{"compound": "RbNiCl₃", "space_group": "P6₃/mmc", "system": "-2.25% biaxial strain in the (0001) plane, other dimensions held", "method": "SevenNet-l3i5 (machine-learned potential)", "lowest optical phonon at the zone centre (negative if imaginary) [cm⁻¹]": 47.17}
{"compound": "B27 TiSi", "system": "+1.5% uniaxial strain along [010]", "method": "DFT-PBE", "lowest optical phonon at the zone centre (negative if imaginary) [cm⁻¹]": 167.7}
{"compound": "BaPbCl6", "space_group": "R-3m", "method": "WC", "lowest optical phonon at the zone centre (negative if imaginary) [cm⁻¹]": -59.13}
{"compound": "NaAg3I4", "space_group": "P-43m", "method": "GFN1-xTB (tight binding)", "lowest optical phonon at the zone centre (negative if imaginary) [cm⁻¹]": 41.05}
{"compound": "chalcopyrite CuGaSe₂", "space_group": "I4̄2d", "system": "+1% uniaxial strain along [001]", "method": "PET-OMAD-S+D3(BJ) (machine-learned potential)", "lowest optical phonon at the zone centre (negative if imaginary) [cm⁻¹]": 54.51}
{"compound": "HfSiO₄", "space_group": "Cmmm", "method": "PET-OMAD-S (machine-learned potential)", "lowest optical phonon at the zone centre (negative if imaginary) [cm⁻¹]": 141.8}
{"compound": "hcp Ni", "space_group": "P63/mmc", "method": "EAM (force field)", "lowest optical phonon at the zone centre (negative if imaginary) [cm⁻¹]": 135.0}
{"compound": "PNbS₄", "space_group": "I4̄", "system": "-2% biaxial strain in the (001) plane", "method": "DFT-PBEsol", "lowest optical phonon at the zone centre (negative if imaginary) [cm⁻¹]": 100.3}
{"compound": "Ge₂Bi₂SeTe₄", "space_group": "Cm", "method": "MACE-MPA-0 (machine-learned potential)", "lowest optical phonon at the zone centre (negative if imaginary) [cm⁻¹]": -120.5}
{"compound": "InGaPSb", "space_group": "Pmm2", "method": "DFT-PBE", "lowest optical phonon at the zone centre (negative if imaginary) [cm⁻¹]": 54.93}
{"compound": "Cs₂NaFeF₆", "space_group": "Fm3̄m", "method": "PBE+U", "lowest optical phonon at the zone centre (negative if imaginary) [cm⁻¹]": 79.04}
{"compound": "Cu₂GaAlO₄", "space_group": "P3̄m1", "system": "+1.2% biaxial strain in the (10-10) plane", "method": "DFT-PBEsol", "lowest optical phonon at the zone centre (negative if imaginary) [cm⁻¹]": 66.61}
{"compound": "ordered Sn₀.₅Si₀.₅Se₂", "space_group": "F4̄3m", "method": "MACE-MPA-0 (machine-learned potential)", "lowest optical phonon at the zone centre (negative if imaginary) [cm⁻¹]": -101.4}
{"compound": "CaAgAs", "space_group": "P6̄2m", "system": "+1.6% biaxial strain in the (0001) plane, other dimensions held", "method": "DFT-PBE", "lowest optical phonon at the zone centre (negative if imaginary) [cm⁻¹]": 64.00}
{"compound": "InGaPAs", "space_group": "Pmm2", "method": "PET-OMAD-S (machine-learned potential)", "lowest optical phonon at the zone centre (negative if imaginary) [cm⁻¹]": 65.67}
{"compound": "SnBiSbTe₄", "space_group": "R3m", "method": "rVV10", "lowest optical phonon at the zone centre (negative if imaginary) [cm⁻¹]": 30.19}
{"compound": "wurtzite InP", "system": "+2.25% shear strain between [11-20] and [1-100]", "method": "DFT-PBE", "lowest optical phonon at the zone centre (negative if imaginary) [cm⁻¹]": 52.97}
{"compound": "Cu2InSb", "space_group": "Pmma", "method": "MACE-MPA-0 (machine-learned potential)", "lowest optical phonon at the zone centre (negative if imaginary) [cm⁻¹]": 31.91}
{"compound": "MgLi₃", "space_group": "P6₃/mmc", "method": "DFT-PBEsol", "lowest optical phonon at the zone centre (negative if imaginary) [cm⁻¹]": 87.89}
{"compound": "ordered W₀.₅Mo₀.₅Se₂", "space_group": "P6̄m2", "system": "-1% biaxial strain in the (0001) plane", "method": "GFN1-xTB (tight binding)", "remark": "doubtful: it relaxed to a cell whose proportions differ from the given one's by over 8%", "lowest optical phonon at the zone centre (negative if imaginary) [cm⁻¹]": 21.32}
{"compound": "ordered Ti₀.₅Zr₀.₅N", "space_group": "P4/mmm", "method": "PET-OMAD-S (machine-learned potential)", "lowest optical phonon at the zone centre (negative if imaginary) [cm⁻¹]": 225.4}
{"compound": "CuAlBr4", "space_group": "Cmmm", "method": "PET-OMAD-S+D3(BJ) (machine-learned potential)", "lowest optical phonon at the zone centre (negative if imaginary) [cm⁻¹]": -45.20}
{"compound": "Zr₆CN₅", "space_group": "P3̄m1", "method": "PET-MAD-S 1.6 (machine-learned potential)", "lowest optical phonon at the zone centre (negative if imaginary) [cm⁻¹]": 89.23}
{"compound": "CdHgSSe", "space_group": "R3m", "method": "optB88-vdW", "lowest optical phonon at the zone centre (negative if imaginary) [cm⁻¹]": 19.26}